formula & space group & theory & result \\
\hline
Sc$_2$VN$_3$ & P-3m1 & r2SCAN & largest atomic moment 1.21 μB; magnetisation 0.00 T; size of the spin polarisation at Fermi level 0.00 %; lead of parallel spins over the best other order -106.4 meV per magnetic atom \\
EuPtTiTe$_5$ & Cmmm & r2SCAN & density 6.29 g/cm³; energy above competing phases 303 meV/atom; cohesive energy 3.65 eV/atom; states at Fermi level 0.63 per eV per atom \\